With r2SCAN+rVV10, we obtain for AlN in the flat-layer P6_3/mmc-type hexagonal structure (planarity imposed), with Mg on 8.33% and Ti on 8.33% of cation sites (epitaxially strained to the (0001) plane of the wurtzite phase at 0% biaxial strain, single Al40Mg4Ti4N48 SQS) (remark: not checked against measurements) an energy relative to the wz film of 318.7 meV per formula unit.

Calculations on layered hexagonal (held flat) GaN with Sc on 50% of the cation sites (clamped to the wurtzite phase's (0001) plane at +2% biaxial strain, one quasi-random Ga24Sc24N48 cell) with HSE06 on r2SCAN+rVV10 geometries (remark: not checked against measurements) yield an energy relative to the wz film of 98.1 meV per formula unit.

With DFT (r2SCAN), we obtain for Ga-substituted Al0.67Sc0.33N in the layered hexagonal phase, kept flat, with Ga at 8.33% cation-site occupancy (epitaxially strained to the (0001) plane of the wurtzite phase at +2% biaxial strain, single Al28Sc16Ga4N48 SQS) (remark: not checked against measurements) an energy relative to the wz film of 141.0 meV per formula unit.

With DFT-LDA, we obtain for Ga-substituted Al0.75Sc0.25N in the layered hexagonal phase, kept flat, with Ga at 8.33% cation-site occupancy (epitaxially strained to the (0001) plane of the wurtzite phase at -2% biaxial strain, single Al32Sc12Ga4N48 SQS) (remark: not checked against measurements) an energy relative to the wz film of 426.2 meV per formula unit.

With r2SCAN+rVV10, we obtain for layered hexagonal (held flat) Al0.75Sc0.25N with Y on 16.7% of the cation sites (clamped to the wurtzite phase's (0001) plane at -1% biaxial strain, one quasi-random Al28Sc12Y8N48 cell) (remark: not checked against measurements) an energy relative to the wz film of 294.9 meV per formula unit.

With DFT (PBEsol), we obtain for La-substituted GaN in the layered hexagonal phase, kept flat, with La at 33.3% cation-site occupancy (epitaxially strained to the (0001) plane of the wurtzite phase at 0% biaxial strain, single Ga32La16N48 SQS) (remark: not checked against measurements) an energy relative to the wz film of 289.4 meV per formula unit.

With DFT (r2SCAN), we obtain for layered hexagonal (held flat) AlN with Gd on 16.7% of the cation sites (clamped to the wurtzite phase's (0001) plane at +3% biaxial strain, one quasi-random Al40Gd8N48 cell) (remark: not checked against measurements) an energy relative to the wz film of 262.4 meV per formula unit.

Calculations on Sc-substituted GaN in the layered hexagonal phase, kept flat, with Sc at 33.3% cation-site occupancy (epitaxially strained to the (0001) plane of the wurtzite phase at -2% biaxial strain, single Ga32Sc16N48 SQS) with DFT (PBEsol) (remark: not checked against measurements) yield an energy relative to the wz film of 425.1 meV per formula unit.

With DFT (r2SCAN), we obtain for Sc-substituted AlN in the layered hexagonal phase, kept flat, with Sc at 25% cation-site occupancy (epitaxially strained to the (0001) plane of the wurtzite phase at +1% biaxial strain, single Al36Sc12N48 SQS) (remark: not checked against measurements) an energy relative to the wz film of 225.4 meV per formula unit.

Calculations on Lu-substituted AlN in the layered hexagonal phase, kept flat, with Lu at 8.33% cation-site occupancy (epitaxially strained to the (0001) plane of the wurtzite phase at 0% biaxial strain, single Al44Lu4N48 SQS) with r2SCAN+rVV10 (remark: not checked against measurements) yield an energy relative to the wz film of 402.0 meV per formula unit.

With HSE06 on r2SCAN+rVV10 geometries, we obtain for Sc-substituted GaN in the layered hexagonal phase, kept flat, with Sc at 8.33% cation-site occupancy (epitaxially strained to the (0001) plane of the wurtzite phase at -1% biaxial strain, single Ga44Sc4N48 SQS) (remark: not checked against measurements) an energy relative to the wz film of 565.8 meV per formula unit.

Calculations on B-substituted AlN in the layered hexagonal phase, kept flat, with B at 4.17% cation-site occupancy (epitaxially strained to the (0001) plane of the wurtzite phase at +1% biaxial strain, single Al46B2N48 SQS) with DFT (r2SCAN) (remark: not checked against measurements) yield an energy relative to the wz film of 362.5 meV per formula unit.

Calculations on layered hexagonal (held flat) GaN with B on 8.33% of the cation sites (clamped to the wurtzite phase's (0001) plane at -1% biaxial strain, one quasi-random Ga44B4N48 cell) with DFT (PBEsol) (remark: not checked against measurements) yield an energy relative to the wz film of 503.4 meV per formula unit.

Calculations on layered hexagonal (held flat) ZnO with Mg on 66.7% of the cation sites (clamped to the wurtzite phase's (0001) plane at -1% biaxial strain, one quasi-random Mg32Zn16O48 cell) with DFT (r2SCAN) (remark: not checked against measurements) yield an energy relative to the wz film of 206.9 meV per formula unit.

With HSE06 on r2SCAN+rVV10 geometries, we obtain for Lu-substituted AlN in the layered hexagonal phase, kept flat, with Lu at 33.3% cation-site occupancy (epitaxially strained to the (0001) plane of the wurtzite phase at 0% biaxial strain, single Al32Lu16N48 SQS) (remark: not checked against measurements) an energy relative to the wz film of 332.5 meV per formula unit.

With DFT (PBEsol), we obtain for La-substituted GaN in the layered hexagonal phase, kept flat, with La at 8.33% cation-site occupancy (epitaxially strained to the (0001) plane of the wurtzite phase at -2% biaxial strain, single Ga44La4N48 SQS) (remark: not checked against measurements) an energy relative to the wz film of 521.8 meV per formula unit.